Within PBEsol, InGa4YN6 [P3m1] (-1.5% biaxial strain in the (0001) plane) is found to have a computed bandgap of 0.74 eV.
GaSb-I was studied in PBE+D3(BJ), where its atomic volume equals 28.7 Å3/atom.